r²SCAN+rVV10 gives triclinic WP4O13 (P-1, no. 2) a computed direct gap Eg^dir of 2.38 eV and a computed Eg (with SOC) of 2.30 eV.

HSE06 gives rhombohedral potassium lead oxide K4Pb3O8 (R-3m, no. 166) a computed direct gap Eg^dir of 1.93 eV, a computed Eg (with SOC) of 1.94 eV and a computed SOC-corrected minimum direct gap of 1.94 eV.

HSE06 gives CrH2Br6 (C2/c) a computed direct gap Eg^dir of 1.65 eV.

HSE06 predicts that C7H4N2O2 (P212121) has a computed direct gap Eg^dir of 3.74 eV and a computed Eg (with SOC) of 3.74 eV.

HSE06 gives monoclinic cesium thallium telluride CsTlTe (C2/m, no. 12) a computed direct gap Eg^dir of 1.92 eV, a computed Eg (with SOC) of 1.55 eV and a computed SOC-corrected minimum direct gap of 1.76 eV.

HSE06 predicts that trigonal cesium indium tin chloride CsInSnCl6 (P312, no. 149) has a computed direct gap Eg^dir of 4.04 eV, a computed Eg (with SOC) of 3.78 eV and a computed SOC-corrected minimum direct gap of 4.03 eV.

HSE06 gives Cs2SnTe3O12 (R-3m) a computed direct gap Eg^dir of 2.86 eV, a computed Eg (with SOC) of 2.63 eV and a computed SOC-corrected minimum direct gap of 2.87 eV.

HSE06 gives monoclinic C14H9F5N2O2 (P2_1, no. 4) a computed direct gap Eg^dir of 4.87 eV and a computed Eg (with SOC) of 4.87 eV.

HSE06 predicts that triclinic calcium titanium tungsten oxide Ca2TiWO6 (P-1, no. 2) has a computed direct gap Eg^dir of 0.69 eV.

HSE06 predicts that orthorhombic rubidium neptunium oxide Rb2Np2O7 (Imma, no. 74) has a computed direct gap Eg^dir of 3.51 eV.

HSE06 gives trigonal cesium magnesium mercury fluoride Cs3Mg2HgF9 (P-3m1, no. 164) a computed direct gap Eg^dir of 5.43 eV, a computed Eg (with SOC) of 5.26 eV and a computed SOC-corrected minimum direct gap of 5.33 eV.

When GeS2 (phase not stated) is measured, the band gap is 3.4 eV. HSE06 predicts that orthorhombic germanium disulfide (GeS2) (Ibam, no. 72) has a computed direct gap Eg^dir of 3.13 eV and a computed Eg (with SOC) of 3.03 eV.

HSE06 gives Cs2LiCmAt6 (Fm-3m) a computed direct gap Eg^dir of 3.50 eV and a computed Eg (with SOC) of 2.83 eV.

HSE06 gives orthorhombic NaSb3O4Br2 (Amm2, no. 38) a computed direct gap Eg^dir of 3.46 eV, a computed Eg (with SOC) of 2.38 eV and a computed SOC-corrected minimum direct gap of 3.42 eV.

HSE06 gives trigonal cesium potassium neptunium chloride CsKNpCl6 (P-31c, no. 163) a computed direct gap Eg^dir of 3.59 eV.

HSE06 predicts that monoclinic PbMgSi2O6 (C2/c, no. 15) has a computed direct gap Eg^dir of 5.16 eV, a computed Eg (with SOC) of 4.80 eV and a computed SOC-corrected minimum direct gap of 4.80 eV.